Formula; Symmetry; System; measured; Method; Remark; Calculated bandgap [eV]
CdZn3Se3Te; R3m; -; -; GW (G0W0@r²SCAN); -; 1.8
Fe3Rh5; P4/mmm; -; -; DFT (PBEsol); -; 0.0
CsVAs2O7; C2; -; -; DFT (PBEsol); doubtful: the gap is so narrow that the bands may be crossed or inverted; 0.1
iron disilicide (FeSi2); Fm-3m; +1.5% biaxial strain parallel to (111), zero out-of-plane strain; unstrained FeSi2 (Cmce): band gap 0.88 eV (thermal gap, extrapolated to 0 K, intrinsic resistivity); HSE06 hybrid DFT; -; 0.0